r2SCAN meta-GGA predicts that zirconium titanium sulfide (Zr2TiS4) (C2/m) has a Bader volume averaged over Zr sites of 13.3 Å^3, a Bader volume averaged over Ti sites of 10.4 Å^3 and a Bader volume averaged over S sites of 24.7 Å^3.
r2SCAN+U gives zinc manganese oxide (ZnMn2O4) (I41/amd) a Bader volume averaged over Zn sites of 10.8 Å^3, a Bader volume averaged over Mn sites of 7.9 Å^3 and a Bader volume averaged over O sites of 12.3 Å^3.
r2SCAN+rVV10 predicts that C15H16ClNO2S (P-1) has a Bader volume averaged over C sites of 10.1 Å^3, a Bader volume averaged over H sites of 6.0 Å^3, a Bader volume averaged over O sites of 16.9 Å^3, a Bader volume averaged over N sites of 13.2 Å^3, a Bader volume averaged over S sites of 5.7 Å^3 and a Bader volume averaged over Cl sites of 31.2 Å^3.
r2SCAN+rVV10 gives intermetallic Ba3Sn2Bi2 (C2/m) a Bader volume averaged over Ba sites of 31.8 Å^3, a Bader volume averaged over Sn sites of 39.9 Å^3 and a Bader volume averaged over Bi sites of 49.8 Å^3.
r2SCAN meta-GGA predicts that intermetallic Ca2ZnAl7 (P-4m2) has a Bader volume averaged over Ca sites of 15.0 Å^3, a Bader volume averaged over Zn sites of 22.5 Å^3 and a Bader volume averaged over Al sites of 21.9 Å^3.
r2SCAN+rVV10 gives C4H4CoN2O6V2 (C2/c) a Bader volume averaged over Co sites of 8.7 Å^3, a Bader volume averaged over V sites of 7.0 Å^3, a Bader volume averaged over C sites of 9.5 Å^3, a Bader volume averaged over O sites of 14.9 Å^3, a Bader volume averaged over N sites of 13.3 Å^3 and a Bader volume averaged over H sites of 5.4 Å^3.
r2SCAN meta-GGA gives gadolinium lutetium oxide (GdLuO3) (Pnma) a Bader volume averaged over Gd sites of 14.9 Å^3, a Bader volume averaged over Lu sites of 11.5 Å^3 and a Bader volume averaged over O sites of 14.1 Å^3.
r2SCAN+rVV10 gives TlSr5I5 (C2/m) a Bader volume averaged over Tl sites of 67.1 Å^3, a Bader volume averaged over Sr sites of 22.5 Å^3 and a Bader volume averaged over I sites of 56.2 Å^3.
r2SCAN meta-GGA gives intermetallic Ba2Pb (Pnma) a Bader volume averaged over Ba sites of 35.2 Å^3 and a Bader volume averaged over Pb sites of 65.5 Å^3.
r2SCAN meta-GGA gives Ti8Ge2C3N3 (P-3m1) a Bader volume averaged over Ti sites of 8.5 Å^3, a Bader volume averaged over Ge sites of 21.1 Å^3, a Bader volume averaged over C sites of 12.5 Å^3 and a Bader volume averaged over N sites of 11.6 Å^3.
r2SCAN+rVV10 gives In2SiTe6 (C2/c) a Bader volume averaged over In sites of 22.8 Å^3, a Bader volume averaged over Si sites of 15.8 Å^3 and a Bader volume averaged over Te sites of 43.7 Å^3.
r2SCAN meta-GGA gives intermetallic Zr2Pd3Ga4 (Cmce) a Bader volume averaged over Zr sites of 15.7 Å^3, a Bader volume averaged over Pd sites of 19.1 Å^3 and a Bader volume averaged over Ga sites of 15.2 Å^3.
r2SCAN+rVV10 predicts that Co2Ta4Se13 (C2/m) has a Bader volume averaged over Co sites of 11.1 Å^3, a Bader volume averaged over Ta sites of 13.1 Å^3 and a Bader volume averaged over Se sites of 26.2 Å^3.
r2SCAN+rVV10 gives potassium indium iodide (KIn5I6) (C2/m) a Bader volume averaged over K sites of 22.4 Å^3, a Bader volume averaged over In sites of 32.4 Å^3 and a Bader volume averaged over I sites of 51.8 Å^3.
r2SCAN meta-GGA predicts that Ta6NbCo6 (R-3m) has a Bader volume averaged over Ta sites of 15.3 Å^3, a Bader volume averaged over Nb sites of 14.0 Å^3 and a Bader volume averaged over Co sites of 13.1 Å^3.
r2SCAN+rVV10 predicts that Nb3SeBr4Cl3 (P3m1) has a Bader volume averaged over Nb sites of 13.7 Å^3, a Bader volume averaged over Se sites of 27.5 Å^3, a Bader volume averaged over Br sites of 30.8 Å^3 and a Bader volume averaged over Cl sites of 26.3 Å^3.
r2SCAN+rVV10 gives Tl2SrUS4 (P2/m) a Bader volume averaged over Tl sites of 31.1 Å^3, a Bader volume averaged over Sr sites of 18.4 Å^3, a Bader volume averaged over U sites of 20.1 Å^3 and a Bader volume averaged over S sites of 30.2 Å^3.
r2SCAN meta-GGA predicts that intermetallic Mg3Zn8In (P3m1) has a Bader volume averaged over Mg sites of 6.6 Å^3, a Bader volume averaged over Zn sites of 19.2 Å^3 and a Bader volume averaged over In sites of 23.5 Å^3.
r2SCAN+U gives AlTi2O4 (I-4) a Bader volume averaged over Al sites of 3.7 Å^3, a Bader volume averaged over Ti sites of 8.7 Å^3 and a Bader volume averaged over O sites of 13.2 Å^3.
r2SCAN+U predicts that cubic perovskite RbNiF3 has a Bader volume averaged over Rb sites of 21.0 Å^3, a Bader volume averaged over Ni sites of 8.8 Å^3 and a Bader volume averaged over F sites of 12.7 Å^3.
r2SCAN+rVV10 predicts that AuTeI (P21/c) has a Bader volume averaged over Au sites of 23.8 Å^3, a Bader volume averaged over Te sites of 31.8 Å^3 and a Bader volume averaged over I sites of 42.8 Å^3.
r2SCAN meta-GGA gives intermetallic Hf2Ir5Sn (Pbam) a Bader volume averaged over Hf sites of 11.3 Å^3, a Bader volume averaged over Ir sites of 18.2 Å^3 and a Bader volume averaged over Sn sites of 14.9 Å^3.
r2SCAN meta-GGA predicts that intermetallic HfZr2Zn (P4/mmm) has a Bader volume averaged over Hf sites of 22.5 Å^3, a Bader volume averaged over Zr sites of 19.8 Å^3 and a Bader volume averaged over Zn sites of 21.1 Å^3.
r2SCAN meta-GGA predicts that intermetallic CrNi2Ir (I-4m2) has a Bader volume averaged over Cr sites of 9.2 Å^3, a Bader volume averaged over Ni sites of 10.7 Å^3 and a Bader volume averaged over Ir sites of 17.1 Å^3.
r2SCAN+U+rVV10 gives potassium lithium manganese bromide (KLiMnBr4) (P21/m) a Bader volume averaged over K sites of 22.4 Å^3, a Bader volume averaged over Li sites of 3.9 Å^3, a Bader volume averaged over Mn sites of 14.7 Å^3 and a Bader volume averaged over Br sites of 40.9 Å^3.
r2SCAN meta-GGA gives scandium zirconium copper silicide (Sc2ZrCu4Si4) (Immm) a Bader volume averaged over Sc sites of 10.6 Å^3, a Bader volume averaged over Zr sites of 14.8 Å^3, a Bader volume averaged over Cu sites of 13.6 Å^3 and a Bader volume averaged over Si sites of 18.1 Å^3.
r2SCAN meta-GGA gives intermetallic ZrPd2Pt (Cmcm) a Bader volume averaged over Zr sites of 12.2 Å^3, a Bader volume averaged over Pd sites of 16.4 Å^3 and a Bader volume averaged over Pt sites of 19.4 Å^3.
r2SCAN meta-GGA gives intermetallic Co3RuAl4 (P4/mmm) a Bader volume averaged over Co sites of 17.8 Å^3, a Bader volume averaged over Ru sites of 21.5 Å^3 and a Bader volume averaged over Al sites of 5.1 Å^3.
r2SCAN meta-GGA gives intermetallic MgIrZn4 (P6/mmm) a Bader volume averaged over Mg sites of 5.6 Å^3, a Bader volume averaged over Ir sites of 22.3 Å^3 and a Bader volume averaged over Zn sites of 14.7 Å^3.
r2SCAN meta-GGA gives barium palladium indium germanide (Ba2Pd6InGe) (C2/m) a Bader volume averaged over Ba sites of 27.1 Å^3, a Bader volume averaged over Pd sites of 22.6 Å^3, a Bader volume averaged over In sites of 22.0 Å^3 and a Bader volume averaged over Ge sites of 17.5 Å^3.
r2SCAN meta-GGA predicts that intermetallic Pd5Pb3 (C2/c) has a Bader volume averaged over Pd sites of 17.7 Å^3 and a Bader volume averaged over Pb sites of 21.1 Å^3.
r2SCAN meta-GGA predicts that ordered Hf0.25Zr0.75Al2 (R3m) has a Bader volume averaged over Hf sites of 18.2 Å^3, a Bader volume averaged over Zr sites of 17.4 Å^3 and a Bader volume averaged over Al sites of 17.4 Å^3.